evGW0@r2SCAN run on As₄Ga₄MgSe (#160) finished: calculated band gap = 1.46 eV